Mo2WSTe4Se (Cm, no. 8) | r²SCAN+rVV10 | volume 24 Å^3/atom
CrLiSe2 (P-3m1, no. 164), (11-20)-oriented surface, film 10.9 angstroms in thickness | MS0 | conduction band minimum below the vacuum level 4.6 eV
NiIrMnV (Pmmm, no. 47) | r2SCAN meta-GGA (remark: doubtful) | a-axis length 3.653 Å | lattice constant b 3.672 Å | lattice parameter c 3.808 Å
BiBaSe3 (P-1, no. 2), Te_Se (5-fold site), 1-in-18 replacement | r2SCAN meta-GGA | substitution energy 0.5 eV
Ag3Y2Ba (P4/mmm, no. 123), (110)-oriented surface, film 5.2 angstroms in thickness | r2SCAN meta-GGA | surface energy σ 0.8 J/m²
Mo5W2Nb (I4/mmm, no. 139), neutral Mo_W, 32 atoms per supercell, pure elements as reference | r2SCAN meta-GGA | energy of formation 0.0 eV
Co2Ga2Ge (P-3m1), (10-10) surface, 13.7 Å film | WC (remark: doubtful: it includes the strain energy of another functional's geometry) | surface energy σ 2.0 J/m²
M-YTaO4 (C2/c), Cd substituting for Ta, 1 in 4 | mBJ | total spin moment ms of the cell 3 Bohr magnetons | largest local spin magnetic moment μ_spin 0.776 Bohr magnetons
Mo9W2 (C2/m, no. 12), (001)-oriented surface, film 10.9 angstroms in thickness | EAM (force field) | surface energy σ 2.7 J/m²
AgP2VS6, Sb_P in a sheet, 1-in-4 replacement | HSE06 hybrid DFT (remark: not the ground state; doubtful) | conduction band minimum below the vacuum level 5.1 eV
Sr2GeS4 (P2_1/m, no. 11), Pb_Sr (site 2 of 2), 1-in-8 replacement | DFT-LDA (remark: doubtful: it includes the strain energy of another functional's geometry) | substitution energy 3.6 eV
Pt2LaMg2 (Fmmm, no. 69) | DFT (PBEsol) | volume 21 Å^3/atom